DFT (r2SCAN) run on orthorhombic ZnPdSc in Cmcm finished: compression modulus = 114 GPa
DFT (r2SCAN) run on Ba4Hf3O10 in I4/mmm finished: compression modulus = 143 GPa
DFT (r2SCAN) run on monoclinic Zr6C3O2 in C2/m finished: compression modulus = 192 GPa
r²SCAN+rVV10 run on TiTa6Mo5 in Cmmm finished: compression modulus = 226 GPa
r²SCAN+rVV10 run on hexagonal Sc3Si5 in P-62m finished: compression modulus = 104 GPa
DFT (r2SCAN) run on rhombohedral Au17Ba2 in R-3m finished: compression modulus = 112 GPa
DFT (r2SCAN) run on YAl2Ge2 in P-3m1 finished: compression modulus = 78 GPa
r²SCAN+rVV10 run on monoclinic La4GeSbTe2 in P2/m finished: compression modulus = 59 GPa
DFT (r2SCAN) run on tetragonal Co9SmSi4 in I4/mcm finished: compression modulus = 199 GPa
DFT (r2SCAN) run on monoclinic Co2Fe8Ge in C2/m finished: compression modulus = 169 GPa
DFT (r2SCAN) run on rhombohedral UThC2 in R-3m finished: compression modulus = 144 GPa
r²SCAN+rVV10 run on MgB2O4 in Pbcn finished: compression modulus = 80 GPa
DFT (r2SCAN) run on tetragonal In3AgSb2Te2 in P-4m2 finished: compression modulus = 42 GPa
DFT (r2SCAN) run on tetragonal BiHg2Dy5 in I4/mcm finished: compression modulus = 63 GPa
r²SCAN+rVV10 run on MnP-type PtGe in Pnma finished: compression modulus = 169 GPa
r²SCAN+D4 run on trigonal WSeS in P-3m1 finished: compression modulus = 54 GPa